Calculated properties

* CaBaSn2O6 (P4/mmm): MACE-MPA-0 (machine-learned potential) bulk modulus B 142 GPa
* Sn3SSe2 (P-3m1): DFT (PBEsol) bulk modulus B 58 GPa